Calculated properties

At the GGA-PBEsol level, hexagonal Zr4ZnC2Bi (space group P-6m2) shows a density of states N(E) averaged over approximately EF ± 0.2 eV of 0.588 states/eV per atom.